When the reaction WF6(g) + 6 Zn(C2H5)2(g) → W(s) + 6 Zn(C2H5)F(g) + 6 C2H4(g) + 3 H2(g) is calculated with RPBE//rev-vdW-DF2 (remark: this method missed its lab check, putting depositions too far uphill), the reaction energy from total electronic energies is 4.37 eV, the thermodynamic driving force as ΔG of reaction at 200 °C, each gas at 1 bar is -1.85 eV, the thermodynamic driving force as ΔG of reaction at 300 °C, each gas at 1 bar is -2.96 eV and the thermodynamic driving force as ΔG of reaction at 400 °C, each gas at 1 bar is -4.07 eV.